Simulation summary

1. In-Sb acid-hydrolysis TS2 of the InSb cluster model InCl₂(H₂O)-SbH₂ with H₃O⁺ in water, 3 further explicit waters, etchant at 1 mol/L, hydrolysis; at this point: In-Sb breaks: B3LYP-D4/C-PCM In–Sb_LG distance (LG: leaving group) 3.794 Å, magnitude of the imaginary vibrational frequency 32 cm-1